DFT results

formation of the GeCl3⁺/F⁻ ion pair in electron collisions with free GeFCl3 molecules; r2SCAN-D4//ωB97X-D3(BJ) (remark: not checked against measurements); minimum energy thermochemically required for the reaction at 0 K 10.30 eV
gas-phase ion-pair process e⁻ + LaBr2(NH2) → LaBr2⁺ + NH2⁻ + e⁻; B2GP-PLYP-D3(BJ)//ωB97X-D3(BJ) (remark: not checked against measurements); minimum energy thermochemically required for the reaction at 0 K 9.42 eV
gas-phase dissociative ionization e⁻ + Nb(NtBu)H3 → NbH3 + NtBu⁺ (rearranged) + 2 e⁻; B2GP-PLYP-D3(BJ)//ωB97X-D3(BJ) (remark: not checked against measurements; the double hybrid and the other functionals disagree; a structure keeps a stray imaginary mode); minimum energy thermochemically required for the reaction at 0 K 12.41 eV
the gas-phase ion-pair formation e⁻ + SiH2MeCl → SiH2Me⁺ + Cl⁻ + e⁻; B2GP-PLYP-D3(BJ)//ωB97X-D3(BJ) (remark: not checked against measurements); minimum energy thermochemically required for the reaction at 0 K 8.51 eV